* Ba$_4$MgSi$_2$N$_6$ (Fddd, no. 70), free holes: r2SCAN + SOC S at carrier concentration 1e+18 cm⁻³ and T = 300 K 712 uV/K, S at carrier concentration 1e+19 cm⁻³ and T = 300 K 514 uV/K, S at carrier concentration 1e+20 cm⁻³ and T = 300 K 318 uV/K, S at carrier concentration 1e+21 cm⁻³ and T = 300 K 128 uV/K
* SrGeO$_4$H$_2$ (I$\bar{4}$2d, no. 122), free holes: r2SCAN + SOC (remark: The holes are so heavy that they may hop rather than move in bands, which the calculation assumes) S at carrier concentration 1e+18 cm⁻³ and T = 900 K 880 uV/K, S at carrier concentration 1e+19 cm⁻³ and T = 900 K 682 uV/K, S at carrier concentration 1e+20 cm⁻³ and T = 900 K 484 uV/K, S at carrier concentration 1e+21 cm⁻³ and T = 900 K 285 uV/K
* Fe$_2$BP$_3$O$_{12}$ (P6$_3$/m, no. 176), 300 K: r2SCAN+U intragranular κ$_{lat}$ along the a axis (grain size 100 nm) 3.3 W m-1 K-1, phonon thermal conductivity in the b direction inside one 100 nm grain 3.3 W m-1 K-1, c-axis lattice thermal conductivity of a single 100 nm grain 3.6 W m-1 K-1
* LaCuSi (P6$_3$/mmc, no. 194): r2SCAN + SOC (remark: The undoped crystal's own electrons and holes change the coefficient by 10 μV/K or more up to 10²¹ per cm³ at 300 K, up to 10²¹ at 600 K and up to 10²¹ at 900 K, and the second set's often at heavier doping and lower temperature too. Those values, of which some even have their sign reversed, hang on the overlap, and on giving electrons and holes the same relaxation time. r2SCAN can close a real gap. HSE06 gives these bands no gap) equilibrium electron-hole pair density of the undoped crystal at 300 K 1.1e+21 cm⁻³, equilibrium electron-hole pair density of the undoped crystal at 600 K 1.2e+21 cm⁻³, equilibrium electron-hole pair density of the undoped crystal at 900 K 1.4e+21 cm⁻³